First-principles data

CaBr4 (P-1)
functional: optB88-vdW
average volume per atom: 31.2 Å³ per atom